Task: estimate the HSE06 ΔSCF on r2SCAN+rVV10 geometries result for a C atom (in C5H7O2; bonded to O and 2 C; one of 2 alike) of reacted acetylacetone (enol) (split into C5H7O2 (on Hf) and H (on O)) on hydroxylated monoclinic HfO2(001) surface (7.6 bridging OH/nm²) (surface coverage 0.95 nm⁻²) (remark: not checked against measurements; other products may be lower).
Answer: core-level C 1s binding-energy shift (relative to C bonded to O and 2 C in gaseous Hacac, C-O 1.25 Å, C-C 1.43 to 1.50 Å) -0.96 eV

Q: What does rev-vdW-DF2 give for an ordered monolayer of the phosphonic acid C2H7O3P (R-PO(OH)2 → RPO3H* + H*, R = ethyl, H* on a surface anion) on bare rutile TiO2(110) (3.49 molecules per nm², 2 per cell) (remark: this kind of calculation missed its lab check; sensitive to the slab's thickness; protons moved, so the layer isn't quite the equation's product)?
A: The monolayer thickness (from the uncoated surface's top atom to the molecules', not counting H) is 3.3 Å.

Q: What does DD-r2SCAN give for Mg replacing Si adjacent to B replacing Si in 4H-SiC in P63mc (lowest formation energy configuration for each q) (remark: the spin is unsure; not checked against measurements)?
A: The transition level above valence band (-1/-2) is 1.28 eV, the pressure coefficient of the transition level's height above the valence band (-1/-2) is 3 meV/GPa and the pressure coefficient of the transition level's depth below the conduction band (-1/-2) is 0 meV/GPa.

Task: estimate the rev-vdW-DF2 result for the dissociation of adsorbed Al(C2H5)2F into adsorbed Al(C2H5)F and C2H5 on the Al-terminated Ni2Al3(10-11) surface (remark: this method missed its lab check).
Answer: activation barrier from the adsorbed reactant 0.28 eV and energy of the transition state relative to the gas-phase reactant -1.61 eV

Q: What does DD-RSH-CAM give for Au replacing Ti in rhombohedral BaTiO3?
A: The distance from the Au atom to its nearest neighbour, O (charge +1) is 1.98 Å, the displacement of the Au atom from the lattice site (charge +1) is 0.20 Å, the distance from the Au atom to its nearest neighbour, O (charge -1) is 1.99 Å, the displacement of the Au atom from the lattice site (charge -1) is 0.17 Å, the distance from the Au atom to its nearest neighbour, O (charge -2) is 2.16 Å and the displacement of the Au atom from the lattice site (charge -2) is 0.13 Å.

Task: estimate the rev-vdW-DF2 result for Nb substituting for Mo next to O substituting for Te in free-standing single-layer 2H-MoTe2 (remark: a lower bound, as the guest's own compounds aren't counted; not checked against measurements).
Answer: formation energy when neutral (Mo-rich, with Nb from bcc Nb and O from O2 gas) -2.95 eV and formation energy when neutral (Te-rich, with Nb from bcc Nb and O from O2 gas) -3.22 eV

Q: What does optB88-vdW//rev-vdW-DF2 give for the reaction Mo((CH3)3CN)2(N(CH3)2)* → Mo((CH3)3CN)2* + N(CH3)2* on Si-terminated Mo5Si3(110) (remark: this method puts whole depositions too far uphill)?
A: The reaction energy (each species adsorbed separately) is -1.38 eV.

Task: estimate the LDA on r2SCAN+rVV10 geometries result for a shorted capacitor of polar (Pca21) Hf0.5Zr0.5O2 (001) between O-ended IrO2(100) electrodes (8 cation planes thick, ordered alloy, rutile IrO2 strained to fit the film, abrupt single-domain model, polarization counted from cubic fluorite, with 1 O added for each outermost cation at its top interface, polarized toward the top interface) (remark: not checked against measurements; carriers spilled into the film in r2SCAN+rVV10, so barriers and fields reflect a pinned band edge, not the interface).
Answer: out-of-plane electric field in the film (negative if it opposes the polarization) 7.3 MV/cm

Q: What does HSE06 ΔSCF on r2SCAN geometries give for a Zn atom (neighbours O at 1.91, 1.93, 1.96 and 2.15 Å; nearest metal Zn at 3.05 Å) in amorphous indium-zinc oxide (5:1 In:Zn) (defect-free, melt-quenched sample 6) (remark: not checked against measurements; a learned potential made the glass)?
A: The core-level Zn 2p binding-energy shift (relative to its element's mean in the defect-free film) is -0.16 eV.

Task: estimate the result of a mean-field microkinetic model on rev-vdW-DF2 (worse than guessing on published processes) for thermal Co(EtCp)2/H2O2 ALD of Co on Co(0001) (doses: 10 Pa for 2 s then 100 Pa for 10 s, with 5 s purges) (remark: this model missed its lab check; may miss an oxide, with no Hubbard U; the model has no sink for the precursor's carbon, so any that stays limits growth; saturation is unsure, as dense layers rebuild the surface; no growth of Co, with solid C favoured; that may be false, as this functional puts deposition too far uphill).
Answer: net Co growth per cycle (100 °C) 0.00 atoms/nm² and net Co growth per cycle (200 °C) 0.00 atoms/nm²

Q: What does r2SCAN with HSE06 band edges give for vanadium replacing Te in paratellurite (TeO2) (remark: less sure for a partly filled d or f shell; the host's gap may be too narrow; this method missed its lab check)?
A: The transition level above valence band (+1/0) is 2.23 eV, the transition level below conduction band (+1/0) is 1.93 eV, the transition level above valence band (0/-1) is 2.65 eV and the transition level below conduction band (0/-1) is 1.51 eV.

Task: estimate the harmonic transition-state theory on rev-vdW-DF2 result for the decomposition of *Ir(CH2CHCH2)(CO)3 to *Ir(CO)3 and *CH2CHCH2 on CO-modified Ir(111) (CO coverage 5.6 nm⁻²) (1.61 nm² surface supercell) (remark: this method missed its lab check on clean surfaces' barriers; the barrier may be far too high, as the path may not begin at the reactant's lowest pose; may be too fast, as any rise to the separated fragments isn't counted).
Answer: log10 of the reaction probability per collision from the gas (300 °C, if the layer doesn't block it) 0.0

Task: estimate the r2SCAN-D4/SMD//B3LYP-D4 result for Si–O bond cleavage in Si(OSiH3)(OH)F-OSiH3 (SiO2 cluster model) by HO2⁻ in aqueous solution with the anion's O–O bond left intact (associative attack at 1 molar etchant, with 3 more water molecules included explicitly) (remark: this method missed its lab check).
Answer: Gibbs energy of the reactant complex relative to the separated reactants (25 °C) -30.2 kJ/mol, Gibbs energy of the first transition state relative to the separated reactants (Si-O forms, 25 °C) 7.0 kJ/mol, Gibbs energy of the intermediate relative to the separated reactants (adduct, 25 °C) -24.0 kJ/mol, Gibbs energy of the second transition state relative to the separated reactants (Si-O breaks, 25 °C) 30.8 kJ/mol and Gibbs energy of the product complex relative to the separated reactants (25 °C) -3.7 kJ/mol

Task: estimate the PBEsol result for a neutral 180° domain wall in monolayer GeS of the SnS type (at -2% strain along the armchair axis with the other axis held, started on a row with an upper metal, two walls per 10 cells) (remark: not checked against measurements; the wall may be at a saddle, and functionals differ widely).
Answer: wall energy (negative if stripes are preferred) 46.39 meV/Å, wall width (from the steepest gradient between rows) 8.0 Å and peak polar displacement between the walls as a share of the uniform layer's 0.97

Q: What does rev-vdW-DF2//r2SCAN+rVV10 give for the reaction HfCl3* + F* → Hf vacancy + HfFCl3(g) at a top Hf atom (originally bonded to 6 F; already out on the surface, 6.3 Å from its lattice site) on fluorinated m-HfO2(-111), F areal density 18.3 × 10¹⁴ cm⁻² (surface: rebuilt, cell area: 1.31 nm²) (remark: not checked against measurements; the surface has many rebuilt forms, and lower ones may exist; the surface is metastable, as it has a lower form)?
A: The desorption energy of the etch product is 1.87 eV.

Task: estimate the r2SCAN on HSE06 geometries result for a Si antisite on the N site adjacent to Hf replacing Si in beta-Si3N4 (charge -2, spin 1/2, on the N site with 3 Si at a mean 1.74 Å, about C1 symmetry, nucleus: Hf with 4 N at 2.07 to 2.93 Å, part of the defect, 2.78 Å from the atom with the most spin).
Answer: net spin on the atom (in its Voronoi cell) 0.174 electrons

Q: What does r2SCAN+rVV10 give for (Be, Hf) co-doped layered hexagonal AlN with 12.5% Be and 12.5% Hf on the cation sites, layers held flat (unstressed, disorder represented by a single Al36Be6Hf6N48 quasirandom cell)?
A: The mean Bader charge of Al is 2.52 e, the mean Bader charge of Hf is 2.34 e, the mean Bader charge of Be is 1.74 e and the mean Bader charge of N is -2.40 e.

Task: estimate the rev-vdW-DF2 result for the reaction TiCpCl3* → TiCl3* + (Cp)* on Si-terminated C54-TiSi2(111) precovered with 8.8 Si per nm² (1.36 nm² surface supercell) (remark: this method missed its lab check on clean surfaces' barriers; it binds differently on the clean surface).
Answer: energy of the transition state less that on the clean surface, both relative to the gas 0.66 eV

Task: estimate the r²SCAN result for Mo diffusing by the vacancy mechanism in cubic Al in Fm-3m (on the Al sublattice, in a pair with one Al vacancy).
Answer: Bader charge of Mo (at the transition state) -1.61 e, magnetic moment of Mo (at the transition state) 0.96 μB, relaxation volume (at the transition state) -5.2 Å³ and shortest Mo-Al distance (at the transition state) 2.58 Å

Q: What does HISS + transition-state theory with r2SCAN prefactors give for interstitial hydrogen in amorphous indium tungsten zinc oxide (In:W:Zn = 3:1:2) (155-atom model no. 2) (remark: a learned potential made the glass; the activation energy is too high, to judge by measurements on In-Ga-Zn oxides)?
A: The log10 of the defect's diffusivity in cm²/s (charge +1, at 100 °C) is -16.5, the log10 of the defect's diffusivity in cm²/s (charge +1, at 200 °C) is -13.2, the log10 of the defect's diffusivity in cm²/s (charge +1, at 300 °C) is -11.2 and the log10 of the defect's diffusivity in cm²/s (charge +1, at 400 °C) is -9.8.

Q: What does HSE06 give for Cl replacing O adjacent to Ca replacing Zr in baddeleyite (ZrO2) (charge 0, spin 1/2, on the O site with 3 Zr at a mean 2.09 Å, about C1 symmetry, nucleus: Zr with 7 O at 2.06 to 2.24 Å, 2.22 Å from the atom with the most spin) (remark: this charge is never the stable one)?
A: The quadrupole coupling eQVzz/h of ⁹¹Zr is -27.7 MHz, the field-gradient asymmetry η is 0.45, the net spin on the atom (in its Voronoi cell) is -0.010 electrons, the net s spin on the atom (in its PAW sphere) is -0.002 electrons and the net d spin on the atom (in its PAW sphere) is -0.008 electrons.

Q: What does LC-ωPBE-D3(BJ)/SMD//B3LYP-D4 give for HF-induced splitting of GeH2(SiH3)-SiH3 (SiGe model cluster) at its Ge–Si bond under aqueous conditions (1 M etchant, no further explicit water, direct path not via an adduct) (remark: this method missed its lab check; ωB97M-V's barriers for Ge and SiGe are far above those from measured etch rates)?
A: The Gibbs energy barrier at 25 °C (largest rise from the reactants or any minimum reached first) is 200.2 kJ/mol and the log10 of the Eyring rate per bond in s⁻¹ (25 °C, 1 mol/L of etchant) is -22.3.

Task: estimate the r2SCAN-D4/SMD//B3LYP-D4 with no outer waters and a literature proton hydration energy result for the solution-phase equilibrium [Sn(HSO4)(H2O)4]⁺ ⇄ [Sn(SO4)(H2O)3] + H⁺ + H2O (solvent: water) (ligand, in any protonation state: sulfate) (remark: the same calculation in ωB97M-V/SMD missed its lab check; the method's mean absolute error on like measurements is 4.0 log units).
Answer: pKa at 25 °C -6.8

Task: estimate the r2SCAN+rVV10//rev-vdW-DF2 result for the reaction Ru(C6H6)(chd)* → Ru(chd)* + C6H6* on Ru(10-15) precovered with 5.9 NH per nm² (1.69 nm² cell, chd: 1,3-cyclohexadiene) (remark: the same calculation in rev-vdW-DF2 missed its lab check on clean surfaces' barriers; the layer rearranges into a higher form than its reference, and a lower one may exist; the search may have missed a lower arrangement of the layer).
Answer: activation barrier from the adsorbed reactant 0.37 eV and energy of the transition state relative to the gas-phase reactant -2.06 eV